DFT results

PBE gives a substitutional vanadium impurity at the zirconium site in ZrNbCN in P4/mmm, no. 123 (25% V substitution) an average DOS within approximately ±0.4 eV of the Fermi level of 0.421 states/eV per atom and a spin polarization near the Fermi level of 2.65 %. PBE gives Fe substituting for Co in PtCoO2 in R-3m (under -2.25% of biaxial strain in the (0001) plane (on the ordered crystal's own axes), 25% Fe) an average DOS within approximately ±0.4 eV of the Fermi level of 0.412 states/eV per atom, a spin polarization near the Fermi level of -43.90 %, a total magnetization of the cell of 0.608 Bohr magnetons and a largest local magnetic moment (spin contribution) of 0.690 Bohr magnetons. SCAN gives HfZr₂CN₂ in P3m1, no. 156 an average DOS within approximately ±0.4 eV of the Fermi level of 0.287 states/eV per atom. LDA gives a substitutional phosphorus impurity at the nitrogen site in rock-salt ZrN (1/16 substitution) an average DOS within approximately ±0.4 eV of the Fermi level of 0.324 states/eV per atom. vdW-DF-cx predicts that TaMoS₄ in P6̄m2, no. 187 has an average DOS within approximately ±0.4 eV of the Fermi level of 0.335 states/eV per atom. PBEsol gives a neutral niobium vacancy defect in cubic Laves phase NbCr₂ (periodic cell with 24 atoms) (remark: doubtful: the average over energy may be far from the value at the Fermi level itself, and can even change the other way) an average DOS within approximately ±0.4 eV of the Fermi level of 0.914 states/eV per atom. vdW-DF-cx predicts that Sr₂TiNbO₆ in I4/m, no. 87 has an average DOS within approximately ±0.4 eV of the Fermi level of 0.215 states/eV per atom. r2SCAN+rVV10 gives a neutral silicon vacancy defect (6-fold site) in Pt₂Si₃ in P6₃/mmc, no. 194 (periodic cell with 30 atoms) an average DOS within approximately ±0.4 eV of the Fermi level of 0.286 states/eV per atom. LDA predicts that CoCu in P-3m1 has an average DOS within approximately ±0.4 eV of the Fermi level of 0.837 states/eV per atom, a spin polarization near the Fermi level of -50.15 % and a largest local magnetic moment (spin contribution) of 1.655 Bohr magnetons. rSCAN gives a substitutional hafnium impurity at the lanthanum site in CsCl-type LaHg (1/16 substitution) (remark: doubtful) an average DOS within approximately ±0.4 eV of the Fermi level of 1.070 states/eV per atom. rev-vdW-DF2 predicts that Hf₂ZrIn₃C₆ in P2/m, no. 10 has an average DOS within approximately ±0.4 eV of the Fermi level of 0.440 states/eV per atom. PBEsol predicts that ordered Hf₀.₅Ti₀.₅Si₂ in Amm2, no. 38 has an average DOS within approximately ±0.4 eV of the Fermi level of 0.277 states/eV per atom. r2SCAN+SOC gives Mo substituting for Hf (next to 3 C and 3 N) in Hf2ZrCN2 in P3m1 (1 in 8) an average DOS within approximately ±0.4 eV of the Fermi level of 0.268 states/eV per atom. optB88-vdW predicts that TaNb3Cr8 in P3m1 has an average DOS within approximately ±0.4 eV of the Fermi level of 1.081 states/eV per atom. LDA gives Rh₂CoNiAl₄ in P4/mmm, no. 123 an average DOS within approximately ±0.4 eV of the Fermi level of 0.478 states/eV per atom and a largest local magnetic moment (spin contribution) of 0.001 Bohr magnetons. PBEsol predicts that a neutral iron vacancy defect in SrFe₂As₂ in I4/mmm, no. 139 (periodic cell with 25 atoms) has an average DOS within approximately ±0.4 eV of the Fermi level of 0.801 states/eV per atom. PBEsol predicts that a substitutional niobium impurity at the zirconium site in a sheet of ordered Zr₀.₅Ti₀.₅Te₂ (25% Nb substitution) has an average DOS within approximately ±0.4 eV of the Fermi level of 0.487 states/eV per atom. r2SCAN+rVV10 gives TiMoN2 in P-6m2 an average DOS within approximately ±0.4 eV of the Fermi level of 0.297 states/eV per atom. PBE predicts that a neutral Si vacancy (next to 9 Si, 2 Ti and 3 Zr) in ZrTiSi4 in F222 (36-atom cell) has an average DOS within approximately ±0.4 eV of the Fermi level of 0.439 states/eV per atom. LDA gives Hf5ZrC3N3 in Cm an average DOS within approximately ±0.4 eV of the Fermi level of 0.269 states/eV per atom and an energy of mixing ΔE_mix (reference states: Zr₂CN and Hf₂CN, both in space group C2/m) of 0.085 meV atom⁻¹. PBE gives a substitutional hafnium impurity at the titanium site in TiAlAs in Fdd2, no. 43 (+2.4% biaxial strain in the (001) plane (indexed on the ordered cell), 1 in 8) an average DOS within approximately ±0.4 eV of the Fermi level of 0.386 states/eV per atom. r2SCAN gives WMo2 in P-3m1 an average DOS within approximately ±0.4 eV of the Fermi level of 0.544 states/eV per atom. WC gives Sr in Fm-3m an average DOS within approximately ±0.4 eV of the Fermi level of 1.278 states/eV per atom. BLYP gives a substitutional tungsten impurity at the zirconium site in Zr₃Ti₂Si₃ in P6₃/mcm, no. 193 (1/12 substitution) an average DOS within approximately ±0.4 eV of the Fermi level of 0.658 states/eV per atom. r2SCAN predicts that FeCoPdNi in Pmmm, no. 47 has an average DOS within approximately ±0.4 eV of the Fermi level of 0.538 states/eV per atom, a spin polarization near the Fermi level of -53.83 % and a largest local magnetic moment (spin contribution) of 3.295 Bohr magnetons. PBE predicts that a neutral bismuth vacancy defect (6-fold site) in Rb₂Bi₃ in Fmmm, no. 69 (periodic cell with 30 atoms) has an average DOS within approximately ±0.4 eV of the Fermi level of 0.499 states/eV per atom. PBEsol gives PtCuAl₄ in R3̄m, no. 166 an average DOS within approximately ±0.4 eV of the Fermi level of 0.349 states/eV per atom. PBEsol gives a neutral iridium vacancy defect in CsCl-type AlIr (periodic cell with 32 atoms) (remark: doubtful) an average DOS within approximately ±0.4 eV of the Fermi level of 0.207 states/eV per atom. PBEsol predicts that a substitutional copper impurity at the platinum site in PtPdSi₂ in Pmc2₁, no. 26 (1/8 substitution) has an average DOS within approximately ±0.4 eV of the Fermi level of 0.266 states/eV per atom. LDA gives a substitutional iridium impurity in Ni (1/27 substitution) an average DOS within approximately ±0.4 eV of the Fermi level of 1.519 states/eV per atom, a spin polarization near the Fermi level of -53.29 % and a largest local magnetic moment (spin contribution) of 0.685 Bohr magnetons. LDA gives Si₃C in P3m1, no. 156 an average DOS within approximately ±0.4 eV of the Fermi level of 0.200 states/eV per atom. PBEsol predicts that Ni₆In₂BiSb in P2, no. 3 has an average DOS within approximately ±0.4 eV of the Fermi level of 0.589 states/eV per atom.